Simulation summary

* ZrPbTe (zirconium lead telluride) (space group P4/nmm, #129): DFT (PBEsol) ΔHf -0.5 eV/atom
* PNS (space group I212121, #24): RPA@r2SCAN ΔHf -0.1 eV/atom
* Au3AgC4N4S4 (space group Pm, #6): r2SCAN meta-GGA ΔHf 0.3 eV/atom
* Al3PAs2 (space group P63mc, #186): r2SCAN meta-GGA ΔHf -0.7 eV/atom
* Ti2NbN3 (titanium niobium nitride) (space group Immm, #71): DFT (PBEsol) ΔHf -1.7 eV/atom
* Li2ZnIn2Se4S (space group Cm): PET-OMat-S (machine-learned potential) ΔHf -0.9 eV/atom
* BiInRb2Br4Cl2 (space group P1, #1): HSE06 hybrid DFT ΔHf -1.4 eV/atom
* YCuO3 (space group R-3c): DFT-LDA ΔHf -2.3 eV/atom
* Al3P2As (space group I-4m2, #119): r2SCAN meta-GGA ΔHf -0.7 eV/atom
* Sc2Se3 (space group R-3c): HSE06 hybrid DFT ΔHf -1.9 eV/atom
* MoTiCN (space group P-6, #174): r2SCAN meta-GGA ΔHf -0.6 eV/atom
* intermetallic Be4IrIn (space group F-43m, #216): MS-B86bl ΔHf -0.3 eV/atom
* Nb4B2SnP (space group P-6m2, #187): DFT (PBEsol) ΔHf -0.7 eV/atom
* AsAt3 (space group R-3, #148): r2SCAN+D3(BJ) ΔHf -0.4 eV/atom
* WCu4 (space group I4/m): r2SCAN meta-GGA ΔHf 0.4 eV/atom
* B4N3P (space group Cm): DFT-LDA (remark: doubtful: it includes the strain energy of another functional's geometry) ΔHf -0.9 eV/atom
* Fe2Cu4SiGeS8 (space group Pm, #6): r2SCAN+rVV10 ΔHf -0.6 eV/atom
* GaCu2BS4 (space group I-42m, #121): MACE-MPA-0 (machine-learned potential) ΔHf -0.4 eV/atom
* Na2AgAsS4 (space group I-4): HSE06 hybrid DFT ΔHf -0.6 eV/atom
* CoAuIn (space group Imma): DFT (PBEsol) ΔHf 0.1 eV/atom
* intermetallic In3IrAu2 (space group P4/mmm, #123): MACE-MPA-0 (machine-learned potential) (remark: doubtful: it relaxed to a cell whose proportions differ from the given one's by over 8%) ΔHf -0.1 eV/atom
* Cd3HgSTe3 (space group P3m1): PET-OMat-S+D3(BJ) (machine-learned potential) ΔHf -0.3 eV/atom
* Mg3ZnS4 (magnesium zinc sulfide) (space group P-43m, #215): PET-OMat-S+D3(BJ) (machine-learned potential) ΔHf -1.3 eV/atom
* Ni2AlSi2 (space group P-3m1): r2SCAN+rVV10 ΔHf -0.4 eV/atom